First-principles data

When FrOH·H2O (Amm2, #38) is calculated with r2SCAN, the NN O–H separation is 0.97 Å and the NN Fr–O separation is 3.31 Å.
We ran r2SCAN on RbTl4F12 (Im-3m, #229) and found that its NN Tl–F separation is 2.20 Å and its NN Rb–F separation is 2.98 Å.
We ran r2SCAN on Mg2Au2Al (P4/mbm) and found that its NN Au–Al separation is 2.64 Å and its NN Mg–Au separation is 2.71 Å.
We ran r²SCAN+rVV10 on TlHg2PdBr8 (P-1, #2) and found that its NN Pd–Br separation is 2.46 Å, its NN Hg–Br separation is 2.48 Å and its NN Tl–Br separation is 2.89 Å.
When Ca2Ni3 (Immm, #71) is calculated with r2SCAN, the first-neighbor distance r(Ni–Ni) is 2.39 Å and the NN Ca–Ni separation is 2.93 Å.
We ran r²SCAN+rVV10 on C8H5F3OS (P21/c, #14) and found that its NN C–H separation is 1.08 Å, its NN C–O separation is 1.21 Å, its NN C–F separation is 1.33 Å, its first-neighbor distance r(C–C) is 1.39 Å and its NN C–S separation is 1.75 Å.
We ran r2SCAN on LaRhPdP2 (P4/nmm, #129) and found that its NN Rh–P separation is 2.36 Å, its NN Pd–P separation is 2.54 Å and its NN La–P separation is 3.17 Å.
When Ca2Ag2Au3 (C2/m, #12) is calculated with r2SCAN, the first-neighbor distance r(Ag–Ag) is 2.79 Å, the NN Ag–Au separation is 2.80 Å, the first-neighbor distance r(Au–Au) is 2.87 Å and the NN Ca–Au separation is 3.00 Å.
When La6Zn2Al (Immm, #71) is calculated with r2SCAN, the first-neighbor distance r(Zn–Zn) is 2.57 Å, the NN La–Zn separation is 3.08 Å and the NN La–Al separation is 3.30 Å.
We ran r²SCAN+U on Cs3Sr2UO6 (C2/m, #12) and found that its NN U–O separation is 2.19 Å, its NN Sr–O separation is 2.57 Å and its NN Cs–O separation is 3.01 Å.
When RbCeMnSe3 (Cmcm) is calculated with r²SCAN+rVV10, the NN Mn–Se separation is 2.49 Å, the NN Ce–Se separation is 2.97 Å and the NN Rb–Se separation is 3.47 Å.
When Hf8AgZn3 (P4/mmm, #123) is calculated with r2SCAN, the NN Hf–Zn separation is 2.89 Å and the NN Hf–Ag separation is 3.00 Å.